Formula & System & Functional & Remark & lg(r_net / s⁻¹) per site, competing pathways excluded, T = 150 °C & lg(r_net / s⁻¹) per site, competing pathways excluded, T = 250 °C & lg(r_net / s⁻¹) per site, competing pathways excluded, T = 350 °C \\
\hline
methyl-functionalized amorphous SiO2 (model of SiOCH) with 2.8 Si-CH3/nm² and 1.4 OH/nm² & reaction O-[C3H9Si]* + AlEt3 → O-AlEt2* + [C3H9Si]Et (AlEt3 = triethylaluminium) at a full inhibitor layer of (dimethylamino)trimethylsilane (bound by SiMe3(NMe2) + H* → SiC3H9* + C2H7N; 0.7 per nm²), 1.45 nm² periodic slab, gas held at 10 Pa & transition-state theory on HSE06-D3(BJ)//r2SCAN+rVV10 & not checked against measurements; one patch of a glass that a learned potential made; the slab may have a lower form; with estimated vibrations & -15.1 & -13.0 & -11.6 \\